{"formula": "the reaction CH3C(CH2)C(CH2)CH2* + O* → CH3C(CH)C(CH2)CH2* + OH* on Ru(10-15)", "xc": "rev-vdW-DF2", "remark": "this method missed its lab check", "activation barrier from the separately adsorbed reactants [eV]": 1.76}
{"formula": "CHCHCHCC* + O* -> CCHCHCC* + OH* on Mo (111)", "xc": "rev-vdW-DF2", "remark": "this method missed its lab check", "activation barrier from the separately adsorbed reactants [eV]": 0.88}